DFT results

Task: estimate the HSE06@PBE result for a nanosheet of HgSbS3 (P-1) (2L).
Answer: calculated energy band gap 1.85 eV

Q: What does PBEsol give for the (0 1 0) surface plane of intermetallic CoAg2Cu (C2/m) (t_film = 6.7 Å)?
A: The E_vac − EF is 4.40 eV.

Task: estimate the r²SCAN+D3(BJ) result for a nanosheet of BiSb3Se2Te4 (Cm) (2L) (remark: doubtful).
Answer: ionization energy 4.89 eV

Task: estimate the MACE-MPA-0 (machine-learned potential) result for the (11-20) surface of α-Ti (P63/mmc) (8.7 Å film).
Answer: specific surface energy 1.88 J/m²
As measured, Ti (P63/mmc) has a mean surface energy of 1.7 J/m².

Q: What does WC give for the (11-20) surface plane of PbSnSSe (R3m) (t_film = 12.6 Å)?
A: The ionization energy is 4.59 eV.

Q: What does PBE give for InGaPAs (P3m1)?
A: The a is 4.125 Å and the unit-cell parameter c is 13.65 Å.

Task: estimate the HSE06@PBE result for the (0 1 0) surface plane of magnesium cadmium selenide MgCdSe2 (Pmn2_1) (t_film = 8.5 Å).
Answer: ionization energy 6.72 eV

Task: estimate the MACE-MPA-0 (machine-learned potential) result for a neutral Ge vacancy (site 3 of 5) in GeC (P3m1) (30-atom cell, C-rich).
Answer: defect formation enthalpy ΔHf 5.34 eV

Q: What does PBE give for a neutral Ga vacancy (site 2 of 2) in gallium aluminum phosphide Ga4AlP5 (Imm2) (supercell of 30 atoms)?
A: The average nearest-neighbor outward relaxation at the defect site is -0.106 Å and the max. displacement of host atoms is 0.163 Å.

Task: estimate the PBEsol result for TiVSi4 (Amm2).
Answer: a 3.550 Å, lattice parameter b 3.453 Å, unit-cell parameter c 13.01 Å, D_calc 4.397 g/cm^3, mean nearest-neighbor separation 2.467 Å and minimum nearest-neighbour distance 2.388 Å

Q: What does PBE+D3(BJ) give for a nanosheet of Ga2SeS (R3m) (3L)?
A: The harmonic mean of the directional hole effective masses is 3.007 m_0.

Task: estimate the PBE+D3 result for a N dopant on an O site in α-quartz silicon dioxide (P3_221) (sublattice concentration 1/18) (remark: doubtful: it includes the strain energy of another functional's geometry).
Answer: energy of substitution 4.74 eV